Calculations on Zr$_2$Co$_2$In in P4/mbm with DFT (r2SCAN) yield a heat of formation of -0.35 eV/atom.
With r2SCAN+rVV10, we obtain for aluminum monoselenide (AlSe) in P$\bar{6}$m2 a heat of formation of -0.82 eV/atom.
With DFT (r2SCAN), we obtain for B3 aluminum phosphide a heat of formation of -0.75 eV/atom. Measurements on it find a formation enthalpy of -39.8 kcal/mol (298 K).
With DFT (r2SCAN), we obtain for ErAgGe in P$\bar{6}$2m a heat of formation of -0.71 eV/atom.
Calculations on Y2MoO6 in C2/c with DFT (r2SCAN) yield a heat of formation of -3.21 eV/atom.
With DFT-PBEsol, we obtain for Sc$_2$Sn$_5$ in Pmmn a heat of formation of -0.47 eV/atom.
Calculations on Sm$_2$CdSb$_4$ in P$\bar{4}$m2 with DFT (r2SCAN) yield a heat of formation of -0.83 eV/atom.
Calculations on inverse trirutile Mn$_2$TeO$_6$ in P4$_2$/mnm with DFT (r2SCAN) yield a heat of formation of -1.65 eV/atom.